substitutional O at the B site with an adjacent H adatom in a freestanding h-BN monolayer by HSE06 (remark: the same atoms are lower as another defect; such sites, shapes and spins missed their lab check) => net spin magnetic moment (q = +1) 1 Bohr magnetons, separation between the O atom and its closest neighbour, N, for q = +1 1.37 Å, Bader charge of the O atom in charge state +1 -0.30 e, separation between the H atom and its closest neighbour, N, for q = +1 1.00 Å, Bader charge of the H atom in charge state +1 0.38 e, net spin magnetic moment (q = 0) 0.0 Bohr magnetons
O interstitial in amorphous In-Zn-O (In:Zn = 1:3), at a site where it rests at charge 0 as a peroxide ion, with O bonded to Zn at 1.98 Å, In at 2.13 Å, and O bonded to Zn at 1.95 Å, Zn at 2.16 Å, Zn at 2.19 Å by HSE06 (remark: a learned potential made the glass; not checked against measurements, and a related check on crystals missed; a single hole may be bound too weakly; one site in one model) => effective U parameter (correlation energy) -0.29 eV
clean Rh(111), surface Rh atom (bonded to 9 Rh, and to F of the adsorbate; level with the adsorbate-free surface's top heavy atom; one of 2 alike) beside intact adsorbed TaF5, coverage 1.01 per nm² by r²SCAN on r²SCAN+rVV10 geometries => ground-state q_Bader(Rh) 0.13 e, Bader charge on core-ionised Rh, counting the hole's positive charge 0.00 e
Al2Ti [Cmmm], antisite disorder, long-range order parameter -0.01, where 1 is ordered and 0 random by PBEsol => typical Ti–Ti NN distance 2.79 Å, typical interatomic distance from titanium to the closest aluminum atom 2.75 Å, typical Al–Al NN distance 2.77 Å
reaction NiCp(NO)(g) + 2 SiH3N(CH3)2(g) → NiSi2(s) + CpH(g) + 2 CH3NCH2(g) + H2(g) + NH3(g) + H2O(g) by RPBE//rev-vdW-DF2 (remark: this method missed its lab check, putting depositions too far uphill) => ΔE_rxn (electronic) -1.68 eV, reaction free energy at 200 °C with each gas at 1 bar -3.53 eV, reaction free energy at 300 °C with each gas at 1 bar -3.92 eV, reaction free energy at 400 °C with each gas at 1 bar -4.32 eV
aqueous cleavage of the Ti-N bond of Ti(OOH)(OH)2-NHTi(OH)3 (a cluster model of titanium nitride in peroxide) by HF2⁻, 3 further explicit waters, etchant at 1 mol/L, a path on which the metal first binds the new group by r²SCAN-D4/SMD//B3LYP-D4 (remark: this method missed its lab check; the metal has fewer neighbors than in many solids, so may react far more easily than its film; the metal may hold too few waters; ωB97M-V's barriers on metals are below measured ones; forms with a further bridge, which can be much lower, were left out) => free energy of activation ΔG_act (25 °C, max. rise from reactants or any prior minimum) 23.2 kJ/mol, log10 of the Eyring rate constant per bond (s⁻¹) at 25 °C and 1 M etchant 8.7
the reactant complex of the gas-phase ligand exchange MoO2F2 + AlCl3 → MoO2ClF + AlCl2F, singlet by r²SCAN-D4//ωB97X-D3(BJ) (remark: not checked against measurements) => H − H(separated reactants) at 298 K -108.4 kJ/mol
free pair of neutral selenium and iodine atoms, lowest electronic state found, relative to the separate atoms by scalar-relativistic MP2 (remark: not checked against measurements) => potential energy of interaction with the atoms 2.4 Å apart -2.145 eV
gaseous WOI, name: iodooxotungsten by ωB97M-V//ωB97X-D3(BJ) => multiplicity of the most stable spin state 4
reaction Ru(cymene)(chd)(g) + 16 NH3(g) → Ru(s) + 16 HCN(g) + 27 H2(g), chd: 1,3-cyclohexadiene, cymene: p-cymene by ωB97M-V with measured sublimation enthalpies (remark: this method missed its lab check) => ΔH_rxn(298 K) 29.92 eV
Al(OH)F(H2O)–OAl(OH)2(H2O) + H2O (aqueous Al–O cleavage, Al2O3 cluster model), 3 further explicit waters, in pure water, hydrolysis by LC-ωPBE-D3(BJ)/SMD//B3LYP-D4 (remark: this method missed its lab check; includes the metal's uptake of water; the metal may hold too few waters; forms with a further bridge, which can be much lower, were left out) => ΔG of the reactant complex vs. separated reactants (25 °C) -14.5 kJ/mol, Gibbs energy of the transition state relative to the separated reactants (Al-O breaks and H transfer, 25 °C) 21.5 kJ/mol, ΔG(separated reactants → product complex) at 25 °C 3.0 kJ/mol
In-Ga-O in the amorphous phase (In:Ga at. ratio 1:5), Ga atom (neighbours O at 1.82, 1.83, 1.84 and 1.88 Å; nearest metal Ga at 3.03 Å; 3.05 Å from the defect) at interstitial H (charge 0; as H on metal; nearest metals Ga at 2.1 Å, Ga at 2.1 Å, Ga at 2.6 Å, Ga at 3.0 Å and Ga at 3.1 Å) by HSE06 on r²SCAN geometries (remark: a learned potential made the glass; this method's Ga and In couplings were 30 to 70% too small in two measured radicals; the isotropic part lacks core polarization; this form is never the stable one in HSE06) => a_iso for ⁶⁹Ga -15.7 MHz, gallium-69 principal hyperfine value of least magnitude -14.5 MHz, intermediate-magnitude principal value of the ⁶⁹Ga hyperfine tensor -16.1 MHz, ⁶⁹Ga hyperfine coupling Azz (largest-magnitude principal value) -16.6 MHz
rupture of the Si–N linkage of Si(NH2)3–N(SiH3)2 (a molecular model of silicon nitride) by HF and H3O⁺ acting together in water, 3 further explicit waters, etchant at 1 mol/L, its parts already together, associative path by ωB97M-V/SMD//B3LYP-D4 (remark: this method missed its lab check; probably overstates the barrier, as another protonated group would leave first; ωB97M-V's Si-N barriers are far below those from measured etch rates) => gas-phase electronic contribution to the activation free energy at 25 °C 134.3 kJ/mol, continuum solvation component of the Gibbs free energy barrier at 25 °C -39.2 kJ/mol, ΔZPVE term in ΔG‡ (25 °C) -13.0 kJ/mol, thermal enthalpy part of the Gibbs energy barrier at 25 °C -2.5 kJ/mol, −TΔS contribution to ΔG‡ at 25 °C 5.1 kJ/mol
MoOClBr⁻ formation by electron attachment to gas-phase MoO2ClBr with loss of a neutral oxygen atom by B2GP-PLYP-D3(BJ)//ωB97X-D3(BJ) (remark: not checked against measurements) => thermochemical threshold Eth(0 K) 4.31 eV
CHCHCHCC adsorbed on Al-terminated Al3Ta(110) by rev-vdW-DF2 => net Bader charge of the adsorbate -3.01 e, ΔΦ_ads at an area of 1.4 nm² per adsorbate -0.03 eV, highest harmonic vibrational frequency of the adsorbate 3046 cm⁻¹
In-Ga-O in the amorphous phase (In:Ga at. ratio 2:1), In atom (bonded to 6 O; 2.52 Å from the defect) at an O vacancy holding two H (charge +2; as one H on metal and a hydroxyl; the missing O was bonded to 3 In and 1 Ga; nearest metals In at 2.1 Å, Ga at 2.1 Å, In at 2.4 Å, In at 2.6 Å and In at 3.3 Å) by r2SCAN (remark: not checked against measurements; a learned potential made the glass; without the cell's charged background, about 0.2 eV higher per unit of positive charge; with the core hole its sign may differ) => In 1s XPS binding energy shift (initial-state approximation) referenced to the mean of all In sites in the defect-free film 0.07 eV, change in the atom's initial-state In 1s binding energy on introducing the defect 0.17 eV
amorphous phase of In-Ga-Zn-O with 5:1:6 cation stoichiometry, O atom (bonded to 4 Zn; 3.41 Å from the defect) at an O vacancy (charge +2; the missing O was bonded to 2 In and 2 Zn; nearest metals Zn at 2.0 Å, Zn at 2.4 Å, In at 2.4 Å, In at 2.7 Å and Zn at 3.0 Å) by r2SCAN (remark: not checked against measurements; a learned potential made the glass; without the cell's charged background, about 0.2 eV higher per unit of positive charge; with the core hole its sign may differ) => O 1s XPS binding energy shift (initial-state approximation) referenced to the mean of all O sites in the defect-free film 0.24 eV, change in the atom's initial-state O 1s binding energy on introducing the defect 0.37 eV
gaseous Fe(dmbd), name: (2,3-dimethylbutadiene)iron by r²SCAN-D4//ωB97X-D3(BJ) (remark: the triplet is spin-contaminated, so the true gap may differ much) => triplet energy relative to the quintet (without ZPE) 0.40 eV
TaC [Fm-3m], H_i defect, most stable site, H next to 1 C, H taken from H2 gas by r2SCAN (remark: not checked against measurements) => solution energy without ZPE correction 2.16 eV, ZPE-corrected solution energy 2.31 eV
V_O in the a-Al2O3/W(110) stack (two W(110) electrodes, O excess of 6.2 nm⁻²), 1.3 Å from the electrode's outer plane at interface 1, at a site bonded to 1 Al + 3 W, 8.8×10¹³ per cm² by HSE06 (remark: one site in one model; includes a wider rearrangement of the stack; not checked against measurements) => E^f at EF of the metal electrode, vs. O2 molecules 3.94 eV, reaction energy for O scavenging from this site by the electrode, interstitial incorporation in its interior (negative = exothermic) 4.70 eV, energy cost of taking O from this site to the nearer interface (negative = energy gain) -0.24 eV
2H-MoS2, Pb_Mo defect by r²SCAN+rVV10 (remark: this charge state isn't settled) => Bader charge on Pb for defect charge state q = 0 1.18 e
fcc Ir(111) – a-TiN – fcc Ir(111) junction, a-TiN melt-quenched and about 10 Å thick, the lowest in energy of 3 small samples, listed from the bottom up, close-packed rows parallel, the two leads aligned by r²SCAN + Landauer transport (remark: this method missed its lab check on sharp joins of pure metals; a learned potential made the glass; the film is partly ordered) => ASR (area-specific resistance) 5.17 fΩ m², mean reflection coefficient for electrons 90.8 %, ballistic Landauer conductance per unit area 0.1755 ×10¹⁵ S/m²
gas-phase reaction Zr(NMe2)3(NEtMe) → Zr(NMe2)2(NEtMe) + NMe2 by a collision-limit estimate on ωB97M-V//PBE0-D3(BJ) (remark: not checked against measurements) => log₁₀ of the upper-bound high-pressure-limit rate coefficient in s⁻¹ at 200 °C -20.9, log₁₀ of the upper-bound high-pressure-limit rate coefficient in s⁻¹ at 300 °C -13.8, log₁₀ of the upper-bound high-pressure-limit rate coefficient in s⁻¹ at 400 °C -8.7
CaPb [P4/mmm], r2SCAN structure by PBEsol (remark: the lattice has imaginary phonons at 295 K in one or more functionals) => ρ₀λ product along a (constant mean free path approximation) 11.1 ×10⁻¹⁶ Ω m², (ρ₀λ)_c, constant mean free path 35.6 ×10⁻¹⁶ Ω m², resistivity-mean free path product ρλ in the constant-λ approximation (from the orientationally averaged conductivity) 14.4 ×10⁻¹⁶ Ω m²
H* on clean MgO(100), coverage 0.71 per nm² by r²SCAN+rVV10 => net Bader charge of the adsorbate 0.28 e, E_vac(after adsorption) − E_vac(before adsorption) 0.75 eV, modulus of the adsorbate's Hirshfeld-projected spin magnetic moment 0.16 Bohr magnetons
CH2CO* dissociation to CH2C* + O* at the (111) surface of molybdenum by harmonic transition-state theory on rev-vdW-DF2 (remark: this method missed its lab check on barriers) => lg(k_fwd/s⁻¹) at 200 °C 9.2, lg(k_fwd/s⁻¹) at 300 °C 9.9, lg(k_fwd/s⁻¹) at 400 °C 10.4, log10(k_rev/s⁻¹) at 300 °C, per site at unit coverages -0.3, common logarithm of the reaction probability per molecule striking the surface from the gas at 300 °C 0.0
Ga-N bond breaking by HBr(aq) in GaN modeled as a Ga(OH)2(H2O)-NHGa(OH)2(H2O) cluster, 3 further explicit waters, etchant at 1 mol/L, its parts already together, a path on which the metal first binds the new group by PBE0-D3(BJ)/SMD//B3LYP-D4 (remark: this method missed its lab check; the change with temperature is unreliable; the metal has fewer neighbors than in many solids, so may react far more easily than its film; the metal may hold too few waters; ωB97M-V's barriers on metals are below measured ones; forms with a further bridge, which can be much lower, were left out) => log10 k (Eyring, per bond, k in s⁻¹, 80 °C, 1 M preassociated etchant) 3.4
the aqueous cleavage of the Si-O bond of SiF3-OSi(OSiH3)3 (a cluster model of SiO2) by water, 3 further explicit waters, in pure water, associative path by PBE0-D3(BJ)/SMD//B3LYP-D4 (remark: this method missed its lab check; the change with temperature is unreliable) => log10 of the Eyring rate constant per bond (s⁻¹) in pure water at 80 °C 6.3, log10 of the Eyring rate constant per bond (s⁻¹) in pure water at 160 °C 5.8
TiN(100) (clean surface), reaction [C4H12NSi]* + Hf(NMe2)4 → NMe2* + [C4H12NSi]Hf(NMe2)3* (Hf(NMe2)4 = tetrakis(dimethylamido)hafnium) at a full inhibitor layer of bis(dimethylamino)dimethylsilane (bound by SiMe2(NMe2)2 → SiC4H12N* + C2H6N*; 1.1 per nm²), less one molecule per cell,, 1.78 nm² cell, gas at 10 Pa by transition-state theory on r²SCAN+rVV10 (remark: not checked against measurements; from a constrained structure, not a true saddle; its electronic state is in doubt; with estimated vibrations) => log10 of the frequency factor for reaction of the adsorbed molecule in s⁻¹ at 250 °C 13.1, log10 of the first-order rate constant for reaction of the adsorbed species, in s⁻¹, at 250 °C -36.4
Si–O bond cleavage in Si(OH)F2-OSi(OH)3 (a cluster model of SiO2) by HF2⁻ in aqueous solution, 3 further explicit waters, etchant at 1 mol/L, associative path by ωB97M-V/SMD//B3LYP-D4 (remark: this method missed its lab check) => ΔG of the reactant complex vs. separated reactants (25 °C) -5.8 kJ/mol, Gibbs energy of activation for TS1 measured from the separated reactants (Si-F formation and H transfer, 25 °C) 4.7 kJ/mol, ΔG(INT1, adduct) at 25 °C relative to separated reactants -21.1 kJ/mol, ΔG(separated reactants → TS2) for Si–F bond formation with transfer of H at 25 °C 24.4 kJ/mol, Gibbs energy ΔG of the 2nd intermediate (addition complex) relative to the infinitely separated reactants at 25 °C 7.5 kJ/mol, Gibbs free energy of the third intermediate (adduct) relative to the separated reactants at 25 °C -8.7 kJ/mol
GaN, Au_i defect, net spin 0 μB at charge +1 and 1 μB at charge 0, in a metastable form at charge +1 by HSE06 + one-dimensional multiphonon theory (remark: one vibration describes it poorly; other routes probably dominate; such values missed their lab check badly, and real capture can be far faster) => electron capture cross section by direct multiphonon emission at 300 K for the defect in charge state +1 1.4e-15 cm², electron capture cross section by direct multiphonon emission at 150 K for the defect in charge state +1 3.3e-17 cm², electron capture cross section by direct multiphonon emission at 450 K for the defect in charge state +1 4.7e-15 cm², nonradiative electron capture coefficient at 300 K, direct multiphonon emission, for a center initially in charge state +1 3.7e-08 cm³/s, thermal activation energy of σn near 300 K, electron capture at q = +1 0.10 eV
amorphous InGaZnO4, O atom (bonded to 2 In and 1 Ga; 3.26 Å from the defect) at interstitial H (charge +1; as a hydroxyl; nearest metals In at 2.6 Å, In at 2.6 Å, In at 2.8 Å, Ga at 3.3 Å and In at 3.3 Å) by LAK on r²SCAN geometries (remark: such values missed their lab check; a learned potential made the glass) => nuclear quadrupole coupling constant C_Q of ¹⁷O 3.06 MHz